Computed values

Within r2SCAN+D3(BJ), AlAs$_{3}$BGa (space group P6$_{3}$mc, hexagonal) is found to have a density of states within about 0.4 eV of the Fermi level of 0.346 states/eV per atom.

C (space group Fd$\bar{3}$m, cubic) was studied in PBE, where its bulk modulus equals 434 GPa. As measured, it has a bulk modulus of 442 GPa (cubic, 298 K).

B$_{4}$C$_{2}$Nb$_{3}$Ta$_{3}$ (space group P$\bar{3}$m1, trigonal) was studied in MACE-MPA-0 (machine-learned potential), where its bulk modulus equals 309 GPa.

Within PBEsol, AlCoCu (space group F$\bar{4}$3m, cubic) is found to have an elastic Debye temperature of 196.2 K.